Crystal; Symmetry; System; Theory; Remark; Result
tetragonal ZnSm2Y; P4mm, No. 99; -; PBEsol; -; lowest zone-center optical phonon frequency (negative if imaginary) 64.90 cm-1
CsHF; C2/m; at 3 GPa; r2SCAN; -; "lowest zone-center optical phonon frequency (negative if imaginary) 33.45 cm-1; mean electronic dielectric constant ε_∞ 2.348; n_∞ (orientational average) 1.532"
tetragonal Hf2ZnCd; P4/mmm, No. 123; -; PET-MAD-S 1.6 (machine-learned potential); doubtful: it relaxed to a cell whose proportions differ from the given one's by over 8%; lowest zone-center optical phonon frequency (negative if imaginary) 84.52 cm-1
LiAgGa2Se3Te; P1; on the lattice of LiAgAl2Se3Te; PBEsol; -; lowest zone-center optical phonon frequency (negative if imaginary) 38.58 cm-1
cubic SrLaAgCu; F-43m, No. 216; -; PBEsol; -; "lowest zone-center optical phonon frequency (negative if imaginary) 60.61 cm-1; electron-phonon coupling strength λ 0.418; mean free path of electrons at room temperature 5.188 nm"
rhombohedral LiNbO3; R3c, No. 161; (11-20) biaxial strain, ε = +1%; WC; -; lowest zone-center optical phonon frequency (negative if imaginary) 143.6 cm-1
BaMgAg2V2O8; P-3; +0.75% uniaxial strain along [1-100]; PBEsol; -; lowest zone-center optical phonon frequency (negative if imaginary) 30.22 cm-1
L12 TiAl3; Pm-3m; +3% shear strain between [110] and [001]; HSEsol; -; lowest zone-center optical phonon frequency (negative if imaginary) 270.0 cm-1
monoclinic Cs4TeSeS4; Cm, No. 8; -; SevenNet-l3i5 (machine-learned potential); -; lowest zone-center optical phonon frequency (negative if imaginary) 17.32 cm-1
RbCsMgBrCl3; I4mm; +3% biaxial strain in the (001) plane; PET-OMAD-S (machine-learned potential); -; lowest zone-center optical phonon frequency (negative if imaginary) 43.92 cm-1
tetragonal TiNbAgAl5; P4/mmm, No. 123; -; PET-OMat-S (machine-learned potential); -; lowest zone-center optical phonon frequency (negative if imaginary) 47.46 cm-1
tetragonal SrCu2O2; I4_1/amd, No. 141; (001) biaxial strain, ε = +1%; PBEsol; -; "lowest zone-center optical phonon frequency (negative if imaginary) 54.85 cm-1; average κ_L at room temperature 1.926 W/mK; in-plane (⊥ c) lattice thermal conductivity at room temperature 1.776 W/mK; lattice thermal conductivity parallel to c (300 K) 2.225 W/mK; average lattice thermal conductivity of the isotopically pure crystal at room temperature 1.932 W/mK"
cubic ScPtP; F-43m, No. 216; -; WC; -; lowest zone-center optical phonon frequency (negative if imaginary) 197.6 cm-1
hexagonal BaCdSe2; P6_3/mmc, No. 194; -; PBEsol; -; lowest zone-center optical phonon frequency (negative if imaginary) 40.24 cm-1
MgZn3Se2Te2; P3m1; -3.6% biaxial strain in the (0001) plane, other dimensions held; r2SCAN; -; lowest zone-center optical phonon frequency (negative if imaginary) 25.85 cm-1
orthorhombic CdZnHg2STe3; Amm2, No. 38; (001) biaxial strain, ε = -0.8%; PBEsol; -; lowest zone-center optical phonon frequency (negative if imaginary) 20.65 cm-1